DFT results

hexagonal CmF3 [P6_3/mmc] by DFT-r2SCAN => average Bader charge of Cm 2.38 e, ⟨q_Bader⟩(F) -0.79 e
orthorhombic ordered Hf1.5Zr1.5In [Pmmm] by DFT-r2SCAN => mean atomic volume 21.9 Å^3/atom
monoclinic barium cobalt ruthenium oxide Ba3Co2RuO9 [Cm] by r²SCAN+U => magnetic moment per atom 0.00 μB per atom
YMg3Ni2 [C2/m] by DFT-r2SCAN => number of electrons in occupied 4d states per Y atom 2.5, occupied Y 4d band center relative to the Fermi level -1.91 eV, number of electrons in occupied 3d states per Ni atom 9.0, occupied Ni 3d band center relative to the Fermi level -1.86 eV
tetragonal strontium cerium sulfide SrCe2S4 [I-42d] by DFT-r2SCAN => absolute value of eQV_zz/h at the sulfur nucleus 2.39 MHz, highest pure quadrupole resonance frequency of sulfur 1.37 MHz
tetragonal intermetallic MgVCo2 [P4/mmm] by DFT-r2SCAN => absolute value of eQV_zz/h at the vanadium nucleus 2.44 MHz, highest pure quadrupole resonance frequency of vanadium 0.522 MHz, electric field gradient Vzz at Co -2.77 ×10²¹ V/m², asymmetry parameter of the electric field gradient at Co 0.00, absolute value of eQV_zz/h at the cobalt nucleus 28.2 MHz, highest pure quadrupole resonance frequency of cobalt 6.03 MHz
monoclinic manganese tantalum selenide MnTa2Se6 [C2/m] by r²SCAN+rVV10 => number of electrons in occupied 3d states per Mn atom 5.3, occupied Mn 3d band center relative to the Fermi level -3.64 eV, number of electrons in occupied 5d states per Ta atom 3.8, number of electrons in occupied 4p states per Se atom 4.4, occupied Se 4p band center relative to the Fermi level -3.47 eV
cubic nickel germanide Ni3Ge [Fm-3m] by DFT-r2SCAN => ⟨q_Bader⟩(Ni) -0.05 e, ⟨q_Bader⟩(Ge) 0.16 e
tetragonal strontium iron germanide SrFe4Ge6 [I-42m] by DFT-r2SCAN => mean atomic volume 16.3 Å^3/atom
orthorhombic cesium tetrafluoridobromate(III) (CsBrF4) [Immm] by DFT-r2SCAN => bulk modulus B 19 GPa
orthorhombic intermetallic Ti2AuIn [Pmmm] by DFT-r2SCAN => enthalpy of formation -0.37 eV per atom
ThAsS [P4/nmm] by DFT-r2SCAN => elastic shear modulus 52.4 GPa, modulus of elasticity 135 GPa, ν 0.28, calculated density 8.31 g/cm3, incompressibility K 103 GPa, elastic anisotropy (universal index) 0.07
monoclinic copper magnesium oxide Cu11Mg4O15 [Pm] by DFT-r2SCAN => energy offset ΔE to the next same-spin valence band 0.08 eV
tetragonal lanthanum silver bismuth oxide LaAgBiO [P4/nmm] by DFT-r2SCAN => free-carrier plasma energy without interband screening 4.14 eV, lowest bare plasma energy over all polarisations 0.41 eV, lowest bulk plasmon energy 1.85 eV, width Δ(ħω) of the transparency band above the plasmon 0.00 eV, solar energy absorption of an opaque layer 54 %, daylight transmittance of a 10 nm film 71 %
51R-SiC [R3m] by DFT-r2SCAN => hydrostatic pressure coefficient of the energy gap 0.5 meV/GPa, calculated dE_g/d ln V -0.12 eV, calculated rate of change of the minimum vertical gap with the natural logarithm of volume -0.36 eV, incompressibility K 228 GPa [measured: SiC (3C, F-43m): pressure slope of the gap = -3.4 meV/GPa (from re-analysis of measured pressure data); SiC (β (cubic), F-43m): bulk modulus = 224 GPa]
orthorhombic Ag2S4SiSn [Pmn2_1] by DFT-HSE06 => calculated smallest valence-to-conduction band separation at the same k-point 2.71 eV, bandgap calculated with spin–orbit coupling (SOC) 2.39 eV, calculated SOC-corrected minimum direct gap 2.69 eV
monoclinic intermetallic CaMgAuIn [C2/m] by DFT-r2SCAN => plasma frequency 4.21 eV, RMS Fermi velocity 6.26 ×10⁵ m/s, ρ0λ product 19.0 ×10⁻¹⁶ Ω m², minimum unscreened plasma frequency 3.75 eV, maximum plasma frequency 4.54 eV, resistivity–mean free path product along the best axis 16.9 ×10⁻¹⁶ Ω m²
monoclinic intermetallic NiIrBi6 [C2/m] by r²SCAN+rVV10 => N(EF) with SOC 0.47 per eV per atom
La2SnI8 [C2/m] by r²SCAN+rVV10 => average volume of lanthanum atoms by Bader partitioning 23.0 Å^3, average volume of tin atoms by Bader partitioning 24.9 Å^3, average volume of iodine atoms by Bader partitioning 46.6 Å^3
La2IrPdP2 [P-6m2] by DFT-r2SCAN => mean interband ε″ (800–2500 nm) 25
cubic barium cerium oxide Ba6CeO8 [Fm-3m] by DFT-r2SCAN => ⟨q_Bader⟩(Ba) 1.51 e, ⟨q_Bader⟩(Ce) 2.25 e, ⟨q_Bader⟩(O) -1.42 e
monoclinic Ge2MnO6Zn [P2_1/c] by r²SCAN+U => magnetic moment per atom 0.00 μB per atom
monoclinic barium zirconium trisulfide (BaZrS3) [C2/m] by r²SCAN+rVV10 shifted to the HSE06 gap => calculated energy difference ΔE (absorption onset minus band gap) 0.04 eV, optical absorption edge at 10 μm⁻¹ (direct transitions only) 1.83 eV, ideal solar cell efficiency η (thickness L = 0.5 μm, direct absorption) 28.3 %
Hf5TaRh4 [P4/mmm] by DFT-r2SCAN => volume-specific absorption cross-section σ_abs/V of a small sphere in H₂O (400–700 nm) 20 μm²/μm³, volume-specific absorption cross-section σ_abs/V of a small sphere in H₂O (700–1350 nm) 4.7 μm²/μm³
C4H10Cu2I2N2 [C2/c] by r²SCAN+rVV10 => conduction-band density-of-states effective mass 0.91 m₀, CB effective density of states at room temperature 2.2e+19 cm⁻³, spacing of the two lowest CBs 0.59 eV, effective mass of holes 3.2 m₀, hole DOS effective mass 3.0 m₀, NV (300 K) 1.3e+20 cm⁻³
K4Ta2S11 [P-1] by r²SCAN+rVV10 => ⟨q_Bader⟩(K) 0.84 e, ⟨q_Bader⟩(Ta) 2.13 e, ⟨q_Bader⟩(S) -0.69 e
KNaTeO3·3H2O [P31c] by DFT-r2SCAN => hole eff. mass (ab plane) 32 m₀, hole eff. mass (c direction) 1.5 m₀
triclinic C15H14N4O6 [P-1] by r²SCAN+rVV10 => nearest-neighbour H–N distance 1.02 angstrom, nearest-neighbour C–H distance 1.08 angstrom, nearest-neighbour O–N distance 1.23 angstrom, nearest-neighbour C–N distance 1.29 angstrom, nearest-neighbour C–O distance 1.35 angstrom, nearest-neighbour C–C distance 1.36 angstrom
rhombohedral intermetallic LaY2ScIn4 [R-3m] by DFT-r2SCAN => nearest-neighbour Sc–In distance 3.15 angstrom, nearest-neighbour Y–In distance 3.15 angstrom, nearest-neighbour La–In distance 3.30 angstrom
orthorhombic F2O4PPa [Pmmn] by r²SCAN+rVV10 shifted to the HSE06 gap => optical absorption edge at 1 μm⁻¹ (direct transitions only) 5.53 eV, calculated energy difference ΔE (absorption onset minus band gap) 0.32 eV, optical absorption edge at 10 μm⁻¹ (direct transitions only) 5.63 eV, direct contribution to the absorption coefficient at 589 nm 0.00 per μm, ideal solar cell efficiency η (thickness L = 0.5 μm, direct absorption) 0.0 %
trigonal strontium magnesium copper silicide SrMgCu2Si2 [P-3m1] by DFT-r2SCAN => electric field gradient Vzz at Sr -1.68 ×10²¹ V/m², asymmetry parameter of the electric field gradient at Sr 0.00, absolute value of eQV_zz/h at the strontium nucleus 12.4 MHz, highest pure quadrupole resonance frequency of strontium 2.07 MHz, electric field gradient Vzz at Mg 0.46 ×10²¹ V/m², asymmetry parameter of the electric field gradient at Mg 0.00
triclinic La2LiNaO12Ti4 [P1] by DFT-r2SCAN => nearest-neighbour Ti–O distance 1.82 angstrom, nearest-neighbour Li–O distance 2.06 angstrom, nearest-neighbour Na–O distance 2.30 angstrom, nearest-neighbour La–O distance 2.45 angstrom